Computed values

r²SCAN+rVV10 gives amorphous Zn65In25Al10 oxide (remark: a learned potential made the glass) a ρ of 5.765 g cm⁻³, a Young modulus of 101 GPa, an average cation CN of 4.57, an average distance between bonded atoms of 2.020 angstrom and a per-atom formation energy of -1.79 eV atom⁻¹.

r²SCAN with HSE06's shift predicts that glassy Ga<sub>8</sub>Sb<sub>48</sub>Te<sub>44</sub> (remark: a learned potential made the glass) has an index of refraction (n) for 1550 nm light of 5.267.

a learned potential gives glassy Se<sub>82</sub>Si<sub>18</sub> a ρ of 3.554 g cm⁻³, an atom density of 30.66 atoms/nm³ and a mean coordination number of 2.363.

r2SCAN gives amorphous Hf62Ta22Si16 oxide (remark: a learned potential made the glass) a static relative permittivity ε<sub>r</sub> of 16.9.